Computed values

In3AsS3 (Cm) by MGGAC (remark: doubtful) => hole mass (harmonic mean over directions) 0.830 m_e
CuPS3 (P42/mnm) by LDA => hole mass (harmonic mean over directions) 1.193 m_e
Cd2HgS3 (Imm2) by PBEsol => hole mass (harmonic mean over directions) 0.159 m_e, shear modulus (Hill average) 17.00 GPa, Young's modulus (Hill average) 46.62 GPa, Poisson's ratio (Hill average) 0.371, longitudinal speed of sound in a polycrystal 3.796 km/s
LaAuO2 (Pnnm) by HSE06 (remark: doubtful) => hole mass (harmonic mean over directions) 0.991 m_e
C12H12N2S2 (P-1), at a pressure of 3 GPa by r2SCAN+D3(BJ) => hole mass (harmonic mean over directions) 1.468 m_e
InGaSSe (Pmn21) by r2SCAN => hole mass (harmonic mean over directions) 0.687 m_e
CuIrSnSe4 (Imma) by r2SCAN => hole mass (harmonic mean over directions) 0.619 m_e
Ba5Sb2OSe (P4/mmm) by MVS => hole mass (harmonic mean over directions) 0.338 m_e